Computed values

1. EuB6 (space group No. 221), neutral boron vacancy (VB), in the europium-rich limit, using a cell of 28 atoms: r²SCAN+D4 E_f 3.82 eV
2. RuB2 (space group Pmmn), neutral B interstitial, 24-atom cell, B-rich: PET-MAD-S 1.6 (machine-learned potential) E_f 2.75 eV
3. Hf2ZrTiO8 (space group No. 111), neutral titanium antisite on the hafnium site (TiHf), 24-atom supercell, elemental reference states: SevenNet-l3i5 (machine-learned potential) E_f 2.01 eV
4. Li2NbBiO6 (space group No. 146), neutral niobium antisite on the bismuth site (NbBi), 40-atom supercell, elemental reference states: SevenNet-0 (machine-learned potential) E_f -6.43 eV
5. SnSiO4 (space group Cmmm), neutral O vacancy (3-fold site), under +0.8% of biaxial strain in the (001) plane ({001} on the underlying tetragonal axes), 24-atom cell, from the pure elements: rSCAN (remark: doubtful: it includes the strain energy of another functional's geometry) E_f 4.26 eV
6. rhombohedral Sb2Te3 (space group No. 166), neutral native tellurium interstitial (Te_i), in-plane strain: +3% biaxial, plane: (0001), cell size: 35 atoms, μ_Te at the Te-rich limit: PET-OMat-S+D3(BJ) (machine-learned potential) E_f 2.11 eV
7. orthorhombic perovskite KNbO3, neutral potassium vacancy (VK), 30-atom supercell, elemental reference states: BLYP (remark: doubtful: it includes the strain energy of another functional's geometry) E_f 3.99 eV
8. Hf4ZrSe9Te (space group P3m1), neutral Cu interstitial, 45-atom cell, from the pure elements: PBE+D3(BJ) E_f 0.42 eV